Calculated properties

Q: What does DD-r2SCAN give for the Ga–N complex (Ga<sub>Al</sub>–N<sub>O</sub>) in α-aluminium oxide (minimum-energy configuration at every charge state) (remark: the spin is unsure; not checked against measurements)?
A: The (0/+) thermodynamic transition level above the valence band edge is 2.02 eV, the pressure coefficient of ε(+1/0) − E<sub>V</sub> is -6 meV/GPa and the pressure coefficient of E<sub>C</sub> − ε(+1/0) is 56 meV/GPa.

Task: estimate the HISS result for the N–N complex (N<sub>C</sub>–N<sub>i</sub>) in 4H-carborundum (space group P6<sub>3</sub>mc, #186) (quasi-cubic (k) C site, total magnetic moment 1 μB for q = +1 and 0 μB for q = 0, metastable configuration for q = 0) (remark: it has rearranged away from the named sites; this method missed its lab check).
Answer: (0/+) thermodynamic transition level above the valence band edge 1.89 eV and (0/+) thermodynamic transition level below the conduction band edge 1.79 eV

Q: What does r2SCAN+rVV10 with HSE06 band edges give for Pd substituting for Zn (Pd<sub>Zn</sub>) in zincblende zinc telluride (remark: spin-orbit coupling matters here, and is left out; less sure for a partly filled d or f shell)?
A: The (0/+) thermodynamic transition level above the valence band edge is 0.24 eV, the (0/+) thermodynamic transition level below the conduction band edge is 2.08 eV, the (-/0) thermodynamic transition level above the valence band edge is 0.91 eV, the (-/0) thermodynamic transition level below the conduction band edge is 1.42 eV, the (2-/-) thermodynamic transition level above the valence band edge is 1.61 eV and the (2-/-) thermodynamic transition level below the conduction band edge is 0.71 eV.

Q: What does r2SCAN with HSE06 band edges give for Re substituting for Zn (Re<sub>Zn</sub>) in ordered Mg<sub>0.25</sub>Zn<sub>0.75</sub>Se (space group P-43m, #215) (atomically ordered alloy) (remark: spin-orbit coupling matters here, and is left out; less sure for a partly filled d or f shell; a charge may not be stable; an unsure finite-size correction; the host's gap may be too narrow)?
A: The (2+/3+) thermodynamic transition level above the valence band edge is 0.21 eV and the (2+/3+) thermodynamic transition level below the conduction band edge is 2.43 eV.

Task: estimate the rev-vdW-DF2 result for a Mo-site Re next to a Se-site O in an unsupported 2H-MoSe<sub>2</sub> monolayer (remark: such values missed their lab check).
Answer: (0/+) thermodynamic transition level above the valence band edge 0.95 eV, (0/+) thermodynamic transition level below the conduction band edge 0.55 eV, Fermi-level position of the +1/0 charge-state transition, with the vacuum level as zero -4.59 eV, (-/0) thermodynamic transition level above the valence band edge 1.64 eV, (-/0) thermodynamic transition level below the conduction band edge -0.14 eV and Fermi-level position of the 0/-1 charge-state transition, with the vacuum level as zero -3.90 eV

Task: estimate the DD-r2SCAN result for Ti on Zn's site in zinc-blende ZnS (space group F-43m) (net spin 0 μB at charge +2 and 1 μB at charge +1).
Answer: (+/2+) thermodynamic transition level above the valence band edge 0.81 eV and (+/2+) thermodynamic transition level below the conduction band edge 3.13 eV

Q: What does DD-r2SCAN give for Se on O's site in monoclinic ZrO2 (space group P21/c) (on the O site with 3 Zr neighbours at a mean 2.09 Å, net spin 0 μB at charge +4 and 1 μB at charge +3, in a metastable form at charge +4) (remark: it has rearranged away from the named sites; one charge is never the lowest (negative U))?
A: The (3+/4+) thermodynamic transition level above the valence band edge is 2.41 eV and the (3+/4+) thermodynamic transition level below the conduction band edge is 3.60 eV.

Q: What does DD-r2SCAN give for Ag substituting for Si (Ag<sub>Si</sub>) in zincblende Si<sub>0.5</sub>Ge<sub>0.5</sub> (ordered alloy, total magnetic moment 2 μB for q = -1 and 1 μB for q = -2) (remark: the spin is unsure)?
A: The (2-/-) thermodynamic transition level above the valence band edge is 0.86 eV and the (2-/-) thermodynamic transition level below the conduction band edge is 0.24 eV.

Q: What does G0W0 from r2SCAN + r2SCAN relaxation energies give for a Ru interstitial (Ru<sub>i</sub>) in Al<sub>7</sub>BN<sub>8</sub> (space group Cm, #8) (atomically ordered alloy) (remark: a lower state may be missing; less sure for a partly filled d or f shell; the host's gap may be too narrow; not converged with the cell's size; not checked against measurements)?
A: The (0/2+) thermodynamic transition level above the valence band edge is 2.42 eV and the (-/0) thermodynamic transition level above the valence band edge is 3.81 eV.

Task: estimate the HSE06 result for As on Si's site next to Sb on Si's site in diamond cubic Si (space group Fd-3m) (net spin 0 μB at charge +2 and 1 μB at charge +1) (remark: the pair isn't bound at some charges).
Answer: (+/2+) thermodynamic transition level above the valence band edge 0.78 eV and (+/2+) thermodynamic transition level below the conduction band edge 0.36 eV

Task: estimate the r2SCAN with HSE06 band edges result for a K interstitial (K<sub>i</sub>) in bromellite (beryllium monoxide) (remark: a lower state may be missing; the carriers may be the host's own; the host's gap may be too narrow; the carriers probably lie mostly on the host's atoms).
Answer: (0/+) thermodynamic transition level above the valence band edge 7.04 eV and (0/+) thermodynamic transition level below the conduction band edge 2.52 eV

Task: estimate the HSE06 result for the Na–Na complex (Na<sub>Ca</sub>–Na<sub>Ca</sub>) in fluorite calcium difluoride (minimum-energy configuration at every charge state) (remark: the spin is unsure; not checked against measurements).
Answer: (-/0) thermodynamic transition level above the valence band edge 1.32 eV, pressure coefficient of ε(0/-1) − E<sub>V</sub> -3 meV/GPa and pressure coefficient of E<sub>C</sub> − ε(0/-1) 79 meV/GPa

Task: estimate the HSE06 + a hydrogenic model with r2SCAN's band mass result for Pb substituting for As (Pb<sub>As</sub>) in arsenic(III) selenide (As<sub>2</sub>Se<sub>3</sub>) (space group C2/m, #12) (Wyckoff letter i, multiplicity 4, bonded to 3 Se, mean bond length 2.47 Å) (remark: spin-orbit coupling matters here, and is left out; this method missed its lab check).
Answer: (-/0) thermodynamic transition level above the valence band edge 0.00 eV and (-/0) thermodynamic transition level below the conduction band edge 1.02 eV

Q: What does DD-PBE0 on r2SCAN geometries give for an extra Rh atom in organosilicate glass (SiCOH) with one methyl group to three Si (lowest-energy site per supercell, averaged over supercells) (remark: not checked against measurements; the glass is a bond-switching model)?
A: The (+/2+) thermodynamic transition level above the valence band edge is 2.58 eV, the (0/+) thermodynamic transition level above the valence band edge is 5.78 eV and the (-/0) thermodynamic transition level above the valence band edge is 7.66 eV.

Task: estimate the HSE06 result for an O antisite on the N site (O<sub>N</sub>) in disilicon dinitride oxide (Si<sub>2</sub>N<sub>2</sub>O) (space group Cmc2<sub>1</sub>, #36) (M<sub>tot</sub> = 0 μ_B at q = +1, M<sub>tot</sub> = 1 μ_B at q = 0) (remark: one charge is never the lowest (negative U)).
Answer: (0/+) thermodynamic transition level above the valence band edge 4.66 eV and (0/+) thermodynamic transition level below the conduction band edge 1.94 eV

Task: estimate the HISS result for the H–O complex (H<sub>i</sub>–O<sub>i</sub>) in monoclinic hafnium dioxide (space group P2<sub>1</sub>/c, #14) (total spin moment of 1 μB in the +2 charge state and 0 μB in the +1 charge state, with a metastable structure in the +1 charge state) (remark: the pair isn't bound at some charges; one charge is only metastable; this method missed its lab check).
Answer: (+/2+) thermodynamic transition level above the valence band edge 1.26 eV and (+/2+) thermodynamic transition level below the conduction band edge 5.31 eV

Q: What does PBEsol on r2SCAN geometries give for an extra W atom in organosilicate glass (SiCOH) with one methyl group to three Si (lowest-energy site per supercell, averaged over supercells) (remark: not checked against measurements; the glass is a bond-switching model)?
A: The (+/2+) thermodynamic transition level above the valence band edge is 1.64 eV and the (0/+) thermodynamic transition level above the valence band edge is 2.35 eV.

Task: estimate the HSE06 result for a Ta interstitial (Ta<sub>i</sub>) in magnesium aluminium oxide spinel (remark: a lower state may be missing; spin-orbit coupling matters here, and is left out; less sure for a partly filled d or f shell; a charge may not be stable; the host's gap may be too narrow; this method missed its lab check).
Answer: (2-/-) thermodynamic transition level above the valence band edge 7.16 eV and (2-/-) thermodynamic transition level below the conduction band edge 0.03 eV

Task: estimate the G0W0 from r2SCAN + r2SCAN relaxation energies result for Rh substituting for La (Rh<sub>La</sub>) in rhombohedral perovskite lanthanum aluminum oxide (remark: less sure for a partly filled d or f shell; r2SCAN misplaces the host's 4f levels; the host's gap may be too narrow; not converged with the cell's size; not checked against measurements).
Answer: (-/0) thermodynamic transition level above the valence band edge 2.69 eV

Task: estimate the HSE06 result for the Ti-on-Mo substitutional defect in suspended monolayer 2H-MoS<sub>2</sub> subjected to 4% equibiaxial tension (remark: such values missed their lab check).
Answer: (-/0) thermodynamic transition level above the valence band edge 0.65 eV, (-/0) thermodynamic transition level below the conduction band edge 0.64 eV, Fermi-level position of the 0/-1 charge-state transition, with the vacuum level as zero -5.51 eV, (2-/-) thermodynamic transition level above the valence band edge 1.58 eV, (2-/-) thermodynamic transition level below the conduction band edge -0.30 eV and Fermi-level position of the -1/-2 charge-state transition, with the vacuum level as zero -4.57 eV

Q: What does PBEsol on r2SCAN geometries give for an extra Ni atom in organosilicate glass (SiCOH) with one methyl group to three Si (lowest-energy site per supercell, averaged over supercells) (remark: not checked against measurements; the glass is a bond-switching model)?
A: The (+/2+) thermodynamic transition level above the valence band edge is 0.47 eV, the (0/+) thermodynamic transition level above the valence band edge is 2.54 eV and the (-/0) thermodynamic transition level above the valence band edge is 5.18 eV.

Q: What does r2SCAN give for Si on Ga's site next to a vacancy of Ga in InGaZnO4 (space group P2/m) (with its cations ordered, net spin 1 μB at charge -1 and 0 μB at charge -2, in a metastable form at charge -1) (remark: one charge is never the lowest (negative U); this method missed its lab check)?
A: The (2-/-) thermodynamic transition level above the valence band edge is 0.75 eV and the (2-/-) thermodynamic transition level below the conduction band edge is 1.04 eV.

Task: estimate the DD-r2SCAN result for the As–vacancy complex (As<sub>N</sub>–V<sub>N</sub>) in alpha-gallium mononitride (M<sub>tot</sub> = 1 μ_B at q = +2, M<sub>tot</sub> = 0 μ_B at q = +1) (remark: one charge is never the lowest (negative U)).
Answer: (+/2+) thermodynamic transition level above the valence band edge 0.71 eV and (+/2+) thermodynamic transition level below the conduction band edge 2.98 eV

Task: estimate the HISS result for Ag substituting for Zn (Ag<sub>Zn</sub>) in zincblende zinc monoselenide (M<sub>tot</sub> = 1 μ_B at q = 0, M<sub>tot</sub> = 0 μ_B at q = -1) (remark: this method missed its lab check).
Answer: (-/0) thermodynamic transition level above the valence band edge 0.45 eV and (-/0) thermodynamic transition level below the conduction band edge 2.41 eV
When ZnSe (F-43m) is measured, the defect level above the valence band is 430 meV (for Ag, acceptor) and the defect level above the valence band is 431 meV (for Ag, acceptor, approximate value, photoluminescence).

Task: estimate the HSE06 result for Bi substituting for Sn (Bi<sub>Sn</sub>) in rutile tin(IV) oxide (space group P4<sub>2</sub>/mnm, #136) (minimum-energy configuration at every charge state) (remark: not checked against measurements).
Answer: (-/0) thermodynamic transition level above the valence band edge 2.55 eV, pressure coefficient of ε(0/-1) − E<sub>V</sub> 40 meV/GPa and pressure coefficient of E<sub>C</sub> − ε(0/-1) 15 meV/GPa

Task: estimate the DD-RSH-CAM result for K on Ga's site in GaAl7N8 (space group Cm) (an ordered alloy).
Answer: (+/2+) thermodynamic transition level above the valence band edge 1.17 eV, (+/2+) thermodynamic transition level below the conduction band edge 4.82 eV, (0/+) thermodynamic transition level above the valence band edge 1.86 eV, (0/+) thermodynamic transition level below the conduction band edge 4.13 eV, (-/0) thermodynamic transition level above the valence band edge 2.36 eV and (-/0) thermodynamic transition level below the conduction band edge 3.63 eV

Q: What does r2SCAN with HSE06 band edges + a polaron self-interaction correction give for a potassium dopant on a zinc site in ordered inverse spinel SnZn2O4 (space group P4122) (on the 4c site with 4 O neighbours at a mean 1.99 Å) (remark: the host's gap may be too narrow; this method missed its lab check)?
A: The (-/0) thermodynamic transition level above the valence band edge is 1.06 eV and the (-/0) thermodynamic transition level below the conduction band edge is 2.21 eV.

Q: What does r2SCAN+rVV10 give for Se-substitutional As in freestanding ML 1T-SnSe<sub>2</sub> (remark: the same atoms are lower as another defect; one charge is never the lowest in HSE06 (negative U); such values missed their lab check)?
A: The (0/+) thermodynamic transition level above the valence band edge is 0.66 eV, the (0/+) thermodynamic transition level below the conduction band edge is 0.45 eV and the Fermi-level position of the +1/0 charge-state transition, with the vacuum level as zero is -5.68 eV.

Task: estimate the r2SCAN+rVV10 with HSE06 band edges result for Na substituting for Ga (Na<sub>Ga</sub>) in ordered Ga<sub>0.5</sub>Al<sub>0.5</sub>Sb (space group P-4m2, #115) (atomically ordered alloy) (remark: spin-orbit coupling matters here, and is left out).
Answer: (2-/-) thermodynamic transition level above the valence band edge 0.39 eV and (2-/-) thermodynamic transition level below the conduction band edge 0.70 eV

Q: What does HISS give for the C–F complex (C<sub>O</sub>–F<sub>O</sub>) in quartz (silicon(IV) oxide) (space group P3<sub>2</sub>21, #154) (total spin moment of 1 μB in the +2 charge state and 0 μB in the +1 charge state, with a metastable structure in the +1 charge state) (remark: one charge is never the lowest (negative U); a lower electronic state was found; the pair isn't bound at some charges; this method missed its lab check)?
A: The (+/2+) thermodynamic transition level above the valence band edge is 3.41 eV and the (+/2+) thermodynamic transition level below the conduction band edge is 5.57 eV.

Task: estimate the HSE06 result for the B–Si complex (B<sub>Si</sub>–Si<sub>N</sub>) in beta-trisilicon tetranitride (space group P6<sub>3</sub>/m, #176) (N site type: 3 × Si at mean 1.73 Å, spin polarization 0 μB at q = 0 and 1 μB at q = -1) (remark: the same atoms are lower as another defect; one charge is never the lowest (negative U)).
Answer: (-/0) thermodynamic transition level above the valence band edge 4.26 eV and (-/0) thermodynamic transition level below the conduction band edge 1.51 eV

Task: estimate the HSE06 on r2SCAN geometries result for an added Ag atom in a-Si<sub>4</sub>O<sub>5</sub>N<sub>2</sub> (lowest-energy site per supercell, averaged over supercells) (remark: not checked against measurements; a learned potential made the glass; charge or spin leaves the guest in some cells; inside a band).
Answer: (+/2+) thermodynamic transition level above the valence band edge -0.24 eV